[r²SCAN+rVV10] perovskite polymorph of SrHfO₃, (110) film at -2% biaxial strain, space group Pnma, pseudocubic axes a ≤ b (remark: this method missed its lab check; r2SCAN+rVV10 missed a lab check of how strain shifts anatase's soft mode): wavenumber of the soft transverse optical phonon polarised along a = 181 1/cm, soft-mode frequency along the b axis = 181 1/cm, soft-mode frequency ωs in the c direction = 146 1/cm, ratio of the soft-mode dielectric strength to the ionic permittivity along a = 0.14, soft-mode fraction of the ionic dielectric tensor component ε_ion,bb = 0.14, ratio of the soft-mode dielectric strength to the ionic permittivity along c = 0.17
[PBEsol] a (100) superlattice of rutile TiO2 and HfO2, 1 and 1 cation planes in turn, stress-free, space group Cmm2, the ideal rutile cell's axes (remark: the same calculation in r2SCAN+rVV10 missed its lab check; the cell is polar, so this may be a frozen ferroelectric's response; its symmetry isn't settled; undoped rutile TiO2 comes out much too soft): wavenumber of the soft transverse optical phonon polarised along a = 184 1/cm, soft-mode frequency along the b axis = 184 1/cm, soft-mode frequency ωs in the c direction = 302 1/cm, ratio of the soft-mode dielectric strength to the ionic permittivity along a = 0.42, soft-mode fraction of the ionic dielectric tensor component ε_ion,bb = 0.42, ratio of the soft-mode dielectric strength to the ionic permittivity along c = 0.92
[PBEsol] rutile TiO2, (001) film at +0.5% biaxial strain, space group I212121, the ideal rutile cell's axes a ≤ b (remark: the same calculation in r2SCAN+rVV10 missed its lab check; its symmetry isn't settled; r2SCAN+rVV10 missed a lab check of how strain shifts anatase's soft mode; undoped rutile TiO2 comes out much too soft): wavenumber of the soft transverse optical phonon polarised along a = 92 1/cm, soft-mode frequency along the b axis = 92 1/cm, soft-mode frequency ωs in the c direction = 82 1/cm, ratio of the soft-mode dielectric strength to the ionic permittivity along a = 0.13, soft-mode fraction of the ionic dielectric tensor component ε_ion,bb = 0.13, ratio of the soft-mode dielectric strength to the ionic permittivity along c = 0.94
[PBEsol] oxygen-deficient Al-doped rutile TiO₂ (2 Ti-site Al and 1 O vacancy in 16 f.u.), lowest arrangement found, (101) film clamped to the lattice of MoO2, space group P1, the ideal rutile cell's axes (remark: the same calculation in r2SCAN+rVV10 missed its lab check; the rutile cell can't hold a distortion that may lower it; for one orientation of the dopants; the cell is polar, so this may be a frozen ferroelectric's response; r2SCAN+rVV10 missed a lab check of how strain shifts anatase's soft mode; undoped rutile TiO2 comes out much too soft): wavenumber of the soft transverse optical phonon polarised along a = 49 1/cm, soft-mode frequency along the b axis = 49 1/cm, soft-mode frequency ωs in the c direction = 49 1/cm, ratio of the soft-mode dielectric strength to the ionic permittivity along a = 0.64, soft-mode fraction of the ionic dielectric tensor component ε_ion,bb = 0.66, ratio of the soft-mode dielectric strength to the ionic permittivity along c = 0.10
[LDA] perovskite BaZrO3, (001) film at -3% biaxial strain, space group I4/mcm, pseudocubic axes a ≤ b (remark: the same calculation in r2SCAN+rVV10 missed its lab check; r2SCAN+rVV10 missed a lab check of how strain shifts anatase's soft mode): wavenumber of the soft transverse optical phonon polarised along a = 145 1/cm, soft-mode frequency along the b axis = 145 1/cm, soft-mode frequency ωs in the c direction = 144 1/cm, ratio of the soft-mode dielectric strength to the ionic permittivity along a = 0.24, soft-mode fraction of the ionic dielectric tensor component ε_ion,bb = 0.24, ratio of the soft-mode dielectric strength to the ionic permittivity along c = 0.95
[LDA] superlattice of alternating (111) layers of perovskite SrTiO₃ and LaAlO₃, 3 and 1 cation planes in turn, stress-free, space group P1, pseudocubic axes a ≤ b ≤ c (remark: the same calculation in r2SCAN+rVV10 missed its lab check; the cell is polar, so this may be a frozen ferroelectric's response; omits the quantum motion that keeps real SrTiO3 non-polar): wavenumber of the soft transverse optical phonon polarised along a = 159 1/cm, soft-mode frequency along the b axis = 37 1/cm, soft-mode frequency ωs in the c direction = 176 1/cm, ratio of the soft-mode dielectric strength to the ionic permittivity along a = 0.26, soft-mode fraction of the ionic dielectric tensor component ε_ion,bb = 0.16, ratio of the soft-mode dielectric strength to the ionic permittivity along c = 0.32
[LDA] TiO₂ in its rutile form, (101) film strained 50% of the way to the lattice of RuO2, space group P21/c, the ideal rutile cell's axes (remark: the same calculation in r2SCAN+rVV10 missed its lab check; r2SCAN+rVV10 missed a lab check of how strain shifts anatase's soft mode; undoped rutile TiO2 comes out much too soft): wavenumber of the soft transverse optical phonon polarised along a = 129 1/cm, soft-mode frequency along the b axis = 146 1/cm, soft-mode frequency ωs in the c direction = 129 1/cm, ratio of the soft-mode dielectric strength to the ionic permittivity along a = 0.70, soft-mode fraction of the ionic dielectric tensor component ε_ion,bb = 0.95, ratio of the soft-mode dielectric strength to the ionic permittivity along c = 0.37
[PBEsol] Ca-doped rutile TiO₂ with 2 Ca replacing Ti and 2 O vacancies per 8 formula units, lowest arrangement found, stress-free, space group Amm2, the ideal rutile cell's axes a ≤ b (remark: the same calculation in r2SCAN+rVV10 missed its lab check; the rutile cell is probably only metastable; the rutile cell is partly reconstructed; its symmetry isn't settled; undoped rutile TiO2 comes out much too soft): wavenumber of the soft transverse optical phonon polarised along a = 254 1/cm, soft-mode frequency along the b axis = 254 1/cm, soft-mode frequency ωs in the c direction = 133 1/cm, ratio of the soft-mode dielectric strength to the ionic permittivity along a = 0.24, soft-mode fraction of the ionic dielectric tensor component ε_ion,bb = 0.24, ratio of the soft-mode dielectric strength to the ionic permittivity along c = 0.40